DFT results

1. SnS2 (I41/amd), Rh substituting for Sn, 1 in 8: r²SCAN (remark: doubtful: it includes the strain energy of another functional's geometry) substitution energy E_sub 0.46 eV
2. CdZnTe2 (C2), Ag substituting for Cd (site 2 of 3), 1 in 9: PET-MAD-S 1.6 (machine-learned potential) substitution energy E_sub 1.13 eV
3. Ga6 Mg1 Sc1 (P4/mmm, #123), point defect Cd_{Ga} (site 1 of 2), substitution level 1/24: PET-MAD-S 1.6 (machine-learned potential) substitution energy E_sub 0.24 eV
4. Al1 Sn1 V6 (Pm-3, #200), point defect Cd_{Al}, substitution level 1/4: HSE substitution energy E_sub 1.38 eV
5. CdZn3Se4 (Cm), Al substituting for Zn (site 1 of 3), 1 in 12: optB86b-vdW (remark: doubtful: it includes the strain energy of another functional's geometry) substitution energy E_sub 0.63 eV
6. ordered In0.5Al0.5P (Pm, #6), point defect Cd_{In} (site 3 of 3), substitution level 1/6: GGA-PBEsol substitution energy E_sub 1.04 eV
7. In3GaO6 (R-3), Si substituting for Ga (site 1 of 2), 1 in 4: LDA (remark: doubtful: it includes the strain energy of another functional's geometry) substitution energy E_sub -1.96 eV
8. TiRh5 (Cmmm), Mn substituting for Ti, 1 in 6: HSE substitution energy E_sub 2.09 eV
9. BiInSb2Te6 (Cm), Br substituting for Te (site 3 of 6), 1 in 18: optPBE-vdW (remark: doubtful: it includes the strain energy of another functional's geometry) substitution energy E_sub -0.59 eV
10. ordered Ba0.875Ca0.125 (Fm-3m, #225), point defect La_{Ca}, substitution level 1/4: GGA-PBEsol substitution energy E_sub 0.49 eV
11. Ag2 Cu1 (C2/m, #12), point defect In_{Ag} (site 3 of 3), substitution level 1/24: HSE substitution energy E_sub -0.39 eV
12. O4 Y2 Zn1 (C2/m, #12), point defect Hf_{Y} (site 2 of 2), substitution level 1/8: r²SCAN+D3(BJ)-ATM (remark: doubtful: it includes the strain energy of another functional's geometry) substitution energy E_sub 0.85 eV
13. Ge4 La3 Pd4 (C2/m, #12), point defect Si_{Ge} (5-fold site), substitution level 1/12: PET-MAD-S 1.6 (machine-learned potential) substitution energy E_sub -0.20 eV
14. pseudowollastonite-type strontium metasilicate, point defect S_{O} (site 4 of 5), substitution level 1/18: MACE-MPA-0 (machine-learned potential) substitution energy E_sub 3.46 eV
15. ordered Zn0.25Cd0.75Se (P-43m, #215), point defect In_{Zn}, substitution level 1/4: SevenNet-0+D3(BJ) (machine-learned potential) substitution energy E_sub 0.07 eV
16. Ge4 Ni3 Pd1 Sr2 (C222, #21), point defect Ga_{Ge} (site 1 of 3), substitution level 1/12: HSE substitution energy E_sub 0.09 eV
17. Al2 C1 N2 Ti5 (R-3m, #166), point defect Bi_{Ti} (next to 6 N), substitution level 1/20: vdW-DF2 (remark: doubtful: it includes the strain energy of another functional's geometry) substitution energy E_sub 9.32 eV
18. C5 Ti4 Zr2 (C2/m, #12), point defect Na_{Zr}, substitution level 1/6: r²SCAN+D3(BJ) substitution energy E_sub 3.86 eV
19. Ni2 Si2 Ti1 W1 (P21/m, #11), point defect Al_{Ni} (site 2 of 2), substitution level 1/8: optB86b-vdW (remark: doubtful: it includes the strain energy of another functional's geometry) substitution energy E_sub 1.05 eV
20. Mg13Ag2 (P-1), In substituting for Ag, 1 in 6: PET-OMat-S (machine-learned potential) (remark: doubtful: it relaxed to a cell whose proportions differ from the given one's by over 8%) substitution energy E_sub 0.18 eV
21. L12 trinickel aluminide, point defect Nb_{Al}, substitution level 1/8: GGA-PBEsol substitution energy E_sub 0.03 eV
22. S4 V5 (I4/m, #87), point defect Li_{V} (7-fold site), substitution level 1/15: r²SCAN substitution energy E_sub -0.12 eV
23. Ga5 In1 S6 (P3m1, #156), point defect Pb_{In}, substitution level 1/4: r²SCAN+D3(BJ) substitution energy E_sub 1.99 eV
24. Al6 Cu3 Ru1 (P3m1, #156), point defect Si_{Al} (site 3 of 6), substitution level 1/24: r²SCAN substitution energy E_sub 0.35 eV